Relaxed structures from a DFT study of atomic I adsorbed on Si-terminated MnP-type RhSi(011) (axes b < a < c) precovered with 8.8 Cl per nm²

They can include metastable forms and reference structures, such as a clean host or a free molecule. Learned potentials proposed many of the starting structures, and made any amorphous part.

A slab (Cl14IRh48Si48), relaxed in rev-vdW-DF2 with the first 48 atoms held:
111
Lattice="13.2151 0 0 -5.5688 11.9845 0 0 0 22.5" pbc="T T F"
Si 12.645 1.027 6
Si 5.431 1.414 6
Si 7.949 4.023 6
Si 0.735 4.41 6
Si 3.253 7.019 6
Si 9.255 7.406 6
Si -1.443 10.016 6
Si 4.559 10.403 6
Rh 10.353 0.718 6.726
Rh 1.421 2.201 6.726
Rh 5.657 3.714 6.726
Rh 9.94 5.197 6.726
Rh 0.961 6.71 6.726
Rh 5.244 8.194 6.726
Rh -3.735 9.707 6.726
Rh 0.548 11.19 6.726
Rh 3.475 0.243 6.992
Rh 7.711 1.756 6.992
Rh -1.221 3.239 6.992
Rh 3.015 4.752 6.992
Rh 7.298 6.235 6.992
Rh -1.681 7.748 6.992
Rh 2.602 9.231 6.992
Rh 6.838 10.744 6.992
Si 3.701 2.543 7.718
Si 9.702 2.93 7.718
Si -0.995 5.539 7.718
Si 5.006 5.926 7.718
Si 7.524 8.535 7.718
Si 0.31 8.922 7.718
Si 2.828 11.531 7.718
Si -4.386 11.918 7.718
Si 0.161 2.173 8.795
Si 6.162 2.559 8.795
Si 8.68 5.169 8.795
Si 1.466 5.556 8.795
Si 3.984 8.165 8.795
Si -3.23 8.552 8.795
Si -0.712 11.161 8.795
Si 5.289 11.548 8.795
Rh 6.848 0.35 9.521
Rh 11.084 1.863 9.521
Rh 2.152 3.346 9.521
Rh 6.388 4.859 9.521
Rh -2.544 6.343 9.521
Rh 1.692 7.856 9.521
Rh 5.975 9.339 9.521
Rh -3.004 10.852 9.521
Rh 4.249 1.418 9.74
Rh 8.447 2.937 9.782
Rh -0.459 4.4 9.787
Rh 3.754 5.931 9.79
Rh 8.056 7.396 9.788
Rh -0.953 8.913 9.757
Rh 3.367 10.401 9.812
Rh 7.572 11.923 9.802
Si 9.097 0.736 10.511
Si 1.972 1.069 10.479
Si 4.404 3.72 10.502
Si 10.484 4.059 10.505
Si -0.286 6.72 10.497
Si 5.783 7.063 10.518
Si 8.242 9.72 10.507
Si 1.081 10.043 10.518
Si 5.622 0.375 11.643
Si 11.628 0.775 11.609
Si 0.956 3.381 11.596
Si 6.929 3.791 11.591
Si 9.47 6.387 11.588
Si 2.26 6.791 11.593
Si 4.805 9.405 11.623
Si -2.42 9.83 11.646
Rh 3.311 0.147 12.197
Rh 7.616 1.581 12.283
Rh -1.354 3.069 12.298
Rh 2.921 4.571 12.289
Rh 7.176 6.065 12.295
Rh -1.753 7.58 12.255
Rh 2.496 9.058 12.332
Rh 6.789 10.562 12.348
Rh 8.831 8.572 12.45
Rh 0.694 1.147 12.474
Rh 4.993 2.609 12.472
Rh 9.22 4.142 12.469
Rh 0.303 5.596 12.47
Rh 4.549 7.138 12.503
Rh -0.146 10.113 12.462
Rh 4.11 11.595 12.506
Si 9.796 1.963 13.341
Si 5.116 4.94 13.34
Si -1.923 5.225 13.33
Si 0.443 7.914 13.299
Si -4.132 10.956 13.304
Si 1.85 11.216 13.344
Si 2.788 2.186 13.353
Si 6.625 8.216 13.367
Cl -2.996 7.928 14.344
Cl 6.366 1.958 14.371
Cl -0.447 2.144 14.386
Cl 1.681 4.94 14.376
Cl 8.045 5.083 14.377
Cl 3.337 8.06 14.409
I 5.505 10.968 14.699
Cl 2.86 2.111 15.412
Cl 9.643 2.071 15.409
Cl 4.999 4.938 15.401
Cl -1.859 5.135 15.391
Cl 0.244 8.009 15.353
Cl 6.788 7.982 15.431
Cl -3.975 10.893 15.367
Cl 1.749 11.121 15.413

A slab (Cl14IRh48Si48), relaxed in rev-vdW-DF2 with the first 48 atoms held:
111
Lattice="13.2151 0 0 -5.5688 11.9845 0 0 0 22.5" pbc="T T F"
Si 12.645 1.027 6
Si 5.431 1.414 6
Si 7.949 4.023 6
Si 0.735 4.41 6
Si 3.253 7.019 6
Si 9.255 7.406 6
Si -1.443 10.016 6
Si 4.559 10.403 6
Rh 10.353 0.718 6.726
Rh 1.421 2.201 6.726
Rh 5.657 3.714 6.726
Rh 9.94 5.197 6.726
Rh 0.961 6.71 6.726
Rh 5.244 8.194 6.726
Rh -3.735 9.707 6.726
Rh 0.548 11.19 6.726
Rh 3.475 0.243 6.992
Rh 7.711 1.756 6.992
Rh -1.221 3.239 6.992
Rh 3.015 4.752 6.992
Rh 7.298 6.235 6.992
Rh -1.681 7.748 6.992
Rh 2.602 9.231 6.992
Rh 6.838 10.744 6.992
Si 3.701 2.543 7.718
Si 9.702 2.93 7.718
Si -0.995 5.539 7.718
Si 5.006 5.926 7.718
Si 7.524 8.535 7.718
Si 0.31 8.922 7.718
Si 2.828 11.531 7.718
Si -4.386 11.918 7.718
Si 0.161 2.173 8.795
Si 6.162 2.559 8.795
Si 8.68 5.169 8.795
Si 1.466 5.556 8.795
Si 3.984 8.165 8.795
Si -3.23 8.552 8.795
Si -0.712 11.161 8.795
Si 5.289 11.548 8.795
Rh 6.848 0.35 9.521
Rh 11.084 1.863 9.521
Rh 2.152 3.346 9.521
Rh 6.388 4.859 9.521
Rh -2.544 6.343 9.521
Rh 1.692 7.856 9.521
Rh 5.975 9.339 9.521
Rh -3.004 10.852 9.521
Rh 8.449 2.953 9.74
Rh 4.226 1.392 9.758
Rh -0.465 4.404 9.789
Rh 3.751 5.933 9.799
Rh 8.062 7.406 9.8
Rh -0.947 8.925 9.797
Rh 3.363 10.394 9.795
Rh 7.57 11.927 9.784
Si 9.091 0.743 10.476
Si 1.959 1.073 10.492
Si 4.397 3.713 10.512
Si 10.467 4.068 10.509
Si -0.295 6.721 10.512
Si 5.786 7.054 10.52
Si 8.22 9.729 10.504
Si 1.085 10.072 10.514
Si 5.672 0.446 11.648
Si 11.614 0.793 11.594
Si 0.944 3.414 11.59
Si 6.931 3.761 11.643
Si 9.475 6.393 11.61
Si 2.237 6.82 11.607
Si 4.77 9.38 11.599
Si -2.465 9.766 11.598
Rh 7.69 1.565 12.197
Rh 3.348 0.1 12.262
Rh -1.348 3.074 12.282
Rh 2.907 4.588 12.31
Rh 7.173 6.07 12.302
Rh -1.772 7.558 12.326
Rh 2.472 9.107 12.328
Rh 6.74 10.561 12.297
Rh 0.686 1.139 12.457
Rh 4.974 2.632 12.46
Rh 9.227 4.135 12.491
Rh 0.299 5.625 12.489
Rh 4.514 7.127 12.491
Rh 8.803 8.606 12.486
Rh -0.209 10.123 12.456
Rh 4.129 11.596 12.465
Si 2.73 2.245 13.288
Si 5.125 4.916 13.336
Si 0.436 7.973 13.342
Si -4.294 10.96 13.333
Si 1.854 11.344 13.305
Si 9.76 1.946 13.352
Si -1.925 5.208 13.368
Si 6.577 8.213 13.355
Cl -0.49 2.092 14.366
Cl 1.679 4.963 14.39
Cl 8.007 5.043 14.39
Cl 3.369 8.149 14.398
Cl 5.479 10.961 14.377
Cl -1.35 11.155 14.358
I -3.066 7.954 14.68
Cl 2.9 2.127 15.343
Cl 9.659 1.963 15.411
Cl 5.018 4.87 15.4
Cl -1.771 4.974 15.433
Cl 0.387 7.98 15.416
Cl 6.56 8.123 15.426
Cl -4.442 11.073 15.401
Cl 1.779 11.393 15.367
